When trigonal Ta$_{3}$W$_{4}$Mo$_{2}$ in P$\bar{3}$m1 is calculated with PBEsol+DMFT, the maximum long-time d-shell magnetic moment in the paramagnetic phase is 0.000 μB, the maximum instantaneous local moment of a d shell is 1.735 μB and the quasi-particle mass in units of the bare band mass is 1.018.
We ran PBEsol+DMFT on orthorhombic CoPt$_{6}$Ni$_{5}$ in Cmmm and found that its maximum long-time d-shell magnetic moment in the paramagnetic phase is 1.360 μB, its maximum instantaneous local moment of a d shell is 1.826 μB and its quasi-particle mass in units of the bare band mass is 1.876.
When Na substituting for Mo in γ-MoC in P-6m2 (1 in 18) is calculated with PBEsol+DMFT, the maximum long-time d-shell magnetic moment in the paramagnetic phase is 0.091 μB and the maximum instantaneous local moment of a d shell is 1.719 μB.
When V$_{\mathrm{S}}$[0] (next to 2 Nb and 1 Ni) in monoclinic NiNb$_{2}$S$_{6}$ in C2/m (cell size N$_{atoms}$ = 27) is calculated with PBEsol+DMFT, the maximum long-time d-shell magnetic moment in the paramagnetic phase is 0.182 μB and the maximum instantaneous local moment of a d shell is 1.665 μB.
We ran PBEsol+DMFT on tetragonal FeCoGa$_{2}$ in P4/mmm and found that its maximum long-time d-shell magnetic moment in the paramagnetic phase is 0.561 μB and its maximum instantaneous local moment of a d shell is 1.801 μB.
We ran PBEsol+DMFT on ScAlTiO5 in Cmc21 and found that its maximum long-time d-shell magnetic moment in the paramagnetic phase is 0.000 μB and its maximum instantaneous local moment of a d shell is 1.171 μB.
When Bi$_{\mathrm{Fe}}$ in orthorhombic FeB (iron monoboride) in Cmcm (1 of 12 replaced) is calculated with PBEsol+DMFT, the maximum long-time d-shell magnetic moment in the paramagnetic phase is 1.259 μB and the maximum instantaneous local moment of a d shell is 2.060 μB.
We ran PBEsol+DMFT on As$_{\mathrm{O}}$ (site 1 of 4) in monoclinic MgNiP$_{2}$O$_{7}$ in C2 (1 of 21 replaced) and found that its maximum long-time d-shell magnetic moment in the paramagnetic phase is 1.892 μB and its maximum instantaneous local moment of a d shell is 1.921 μB.
We ran PBEsol+DMFT on orthorhombic Ti$_{3}$Co$_{4}$Al in Fmmm and found that its maximum long-time d-shell magnetic moment in the paramagnetic phase is 0.415 μB, its maximum instantaneous local moment of a d shell is 1.604 μB and its quasi-particle mass in units of the bare band mass is 1.667.
When cubic Rb$_{2}$MnHgCl$_{6}$ (100) in Fm$\bar{3}$m (14.4 Å slab) is calculated with PBEsol+DMFT (remark: not the ground state), the maximum long-time d-shell magnetic moment in the paramagnetic phase is 4.830 μB and the maximum instantaneous local moment of a d shell is 4.848 μB.
We ran PBEsol+DMFT on V$_{\mathrm{Pt}}$[0] (site 3 of 4) in tetragonal La$_{2}$MnPt$_{9}$ in P4/mmm (cell size N$_{atoms}$ = 24) and found that its maximum long-time d-shell magnetic moment in the paramagnetic phase is 4.002 μB and its maximum instantaneous local moment of a d shell is 4.092 μB.
We ran PBEsol+DMFT on a (100)-oriented film of CaCo$_{2}$P$_{2}$ (roughly 8 angstroms thick, using the ordered phase's crystallographic axes, outermost calcium atoms replaced by strontium) and found that its maximum long-time d-shell magnetic moment in the paramagnetic phase is 0.284 μB, its maximum instantaneous local moment of a d shell is 1.417 μB and its quasi-particle mass in units of the bare band mass is 1.375.
We ran PBEsol+DMFT on Ru4Ir5Co3 in P3m1 and found that its maximum long-time d-shell magnetic moment in the paramagnetic phase is 0.645 μB and its maximum instantaneous local moment of a d shell is 1.628 μB.
When orthorhombic MnFe$_{3}$Co (110) in Imm2 (4.0 Å slab) is calculated with PBEsol+DMFT, the maximum long-time d-shell magnetic moment in the paramagnetic phase is 2.873 μB and the maximum instantaneous local moment of a d shell is 3.246 μB.
When Sn$_{\mathrm{In}}$ in tetragonal La$_{2}$Fe$_{2}$In in P4/mbm (1 of 6 replaced) is calculated with PBEsol+DMFT, the maximum long-time d-shell magnetic moment in the paramagnetic phase is 1.961 μB and the maximum instantaneous local moment of a d shell is 2.431 μB.
We ran PBEsol+DMFT on tetragonal MnCu$_{2}$Ga$_{3}$ in P4/mmm and found that its maximum long-time d-shell magnetic moment in the paramagnetic phase is 2.618 μB and its maximum instantaneous local moment of a d shell is 3.013 μB.
We ran PBEsol+DMFT on hexagonal Sc$_{2}$FeCo$_{3}$ (10$\bar{1}$0) in P6$_{3}$/mmc (8.4 Å slab) and found that its maximum long-time d-shell magnetic moment in the paramagnetic phase is 1.258 μB, its maximum instantaneous local moment of a d shell is 2.113 μB and its quasi-particle mass in units of the bare band mass is 2.024.
When BaNb7O9 in P4/mmm is calculated with PBEsol+DMFT, the maximum long-time d-shell magnetic moment in the paramagnetic phase is 0.106 μB and the maximum instantaneous local moment of a d shell is 1.580 μB.
When Ru$_{\mathrm{Co}}$ (4-fold site) in orthorhombic Co$_{5}$B$_{2}$P in Fmmm (1 of 20 replaced) is calculated with PBEsol+DMFT, the maximum long-time d-shell magnetic moment in the paramagnetic phase is 0.379 μB and the maximum instantaneous local moment of a d shell is 1.493 μB.
We ran PBEsol+DMFT on tetragonal LaPdGa$_{5}$ in P4/mmm and found that its maximum long-time d-shell magnetic moment in the paramagnetic phase is 0.013 μB and its maximum instantaneous local moment of a d shell is 0.779 μB.
When orthorhombic VAl$_{2}$Fe in Fmmm is calculated with PBEsol+DMFT, the maximum long-time d-shell magnetic moment in the paramagnetic phase is 1.466 μB, the maximum instantaneous local moment of a d shell is 2.216 μB and the quasi-particle mass in units of the bare band mass is 2.900.
When orthorhombic Nb$_{2}$WTiO$_{8}$ (100) in Cmmm (6.8 Å slab) is calculated with PBEsol+DMFT, the maximum long-time d-shell magnetic moment in the paramagnetic phase is 0.129 μB, the maximum instantaneous local moment of a d shell is 1.452 μB and the quasi-particle mass in units of the bare band mass is 1.080.
When V substituting for In in chalcopyrite AgInS2 in I-42d (1 in 10) is calculated with PBEsol+DMFT, the maximum long-time d-shell magnetic moment in the paramagnetic phase is 2.043 μB and the maximum instantaneous local moment of a d shell is 2.364 μB.
We ran PBEsol+DMFT on V substituting for Pt (4-fold site) in Pt2Si in P31m (1 in 18) and found that its maximum long-time d-shell magnetic moment in the paramagnetic phase is 1.968 μB and its maximum instantaneous local moment of a d shell is 2.516 μB.
When rhombohedral Ta$_{6}$MnAl$_{6}$ in R$\bar{3}$m is calculated with PBEsol+DMFT (remark: not the ground state), the maximum long-time d-shell magnetic moment in the paramagnetic phase is 2.500 μB and the maximum instantaneous local moment of a d shell is 2.890 μB.
When V$_{\mathrm{La}}$[0] in tetragonal LaCoSb$_{2}$ in P4/nmm (cell size N$_{atoms}$ = 32) is calculated with PBEsol+DMFT, the maximum long-time d-shell magnetic moment in the paramagnetic phase is 0.659 μB and the maximum instantaneous local moment of a d shell is 1.513 μB.
When PtPdRb2O4 in Amm2 is calculated with PBEsol+DMFT, the maximum long-time d-shell magnetic moment in the paramagnetic phase is 0.066 μB, the maximum instantaneous local moment of a d shell is 0.905 μB and the quasi-particle mass in units of the bare band mass is 1.007.
We ran PBEsol+DMFT on a (100)-oriented film of MnAl$_{3}$ (thickness ≈ 9 Å, Ga substituted for the outermost Al) and found that its maximum long-time d-shell magnetic moment in the paramagnetic phase is 3.019 μB and its maximum instantaneous local moment of a d shell is 3.264 μB.
We ran PBEsol+DMFT on tetragonal La$_{4}$Fe$_{3}$CoSn$_{4}$N$_{4}$ in I$\bar{4}$2m and found that its maximum long-time d-shell magnetic moment in the paramagnetic phase is 2.061 μB and its maximum instantaneous local moment of a d shell is 2.420 μB.
When a neutral Zn-on-Ni antisite (site 2 of 2) in Ni4ZnO8 in R-3m (26-atom cell) is calculated with PBEsol+DMFT (remark: not the ground state), the maximum long-time d-shell magnetic moment in the paramagnetic phase is 1.792 μB and the maximum instantaneous local moment of a d shell is 1.852 μB.
We ran PBEsol+DMFT on Pb$_{\mathrm{Ga}}$ in tetragonal MnGaGe in P4/nmm (1 of 8 replaced) and found that its maximum long-time d-shell magnetic moment in the paramagnetic phase is 2.792 μB and its maximum instantaneous local moment of a d shell is 3.147 μB.
When orthorhombic CaCoRuP$_{2}$ in F222 is calculated with PBEsol+DMFT, the maximum long-time d-shell magnetic moment in the paramagnetic phase is 0.142 μB, the maximum instantaneous local moment of a d shell is 1.418 μB and the quasi-particle mass in units of the bare band mass is 1.175.